First-principles data

DD-PBE0 on HSE06 geometries run on monoclinic hafnium oxide (space group No. 14), point defect Mn(Hf), charge -2, spin 5/2, about C1 symmetry finished: net spin on all the Hf atoms = 0.04 electrons, net spin on all the Mn atoms = 4.65 electrons, net spin on all the O atoms = 0.31 electrons